PBE+D4 predicts that Ga4Al4As7Sb (Pm) (-3% uniaxial strain along [001]) has an electron effective mass m* of 0.07 m₀.